Simulation summary

Within DFT (r2SCAN), the Sc_Si–B_Si complex in 4H-carborundum (4H polytype, charge 0, on the Si site with 4 C at 1.88 to 1.89 Å, atom: C with 1 B at 1.61 Å, 1 C at 1.84 Å, 2 Si at 1.99 to 2.00 Å and 1 Sc at 2.34 Å, 1.6 Å from the defect) is found to have a QTAIM atomic charge of C in the ground state of -1.97 e and a Δq_Bader(C) relative to the pristine bulk of 0.76 e.